Ta_Ru in a-Ru80P20, mean of the per-site values by PBEsol on r2SCAN geometries (remark: the same calculation in r2SCAN missed its lab check; a learned potential made the glass; sites were chosen for an easy hop of the host's atom) → ΔQ relative to Ru self-diffusion (ΔEm − Eb, vacancy mechanism, Eb > 0 for attraction) -0.68 eV
In_Ru in a-Ru70Ta30, mean of the per-site values by RPBE on r2SCAN geometries (remark: the same calculation in r2SCAN missed its lab check; a learned potential made the glass; only 2 sites gave a value; sites were chosen for an easy hop of the host's atom) → ΔQ relative to Ru self-diffusion (ΔEm − Eb, vacancy mechanism, Eb > 0 for attraction) -1.13 eV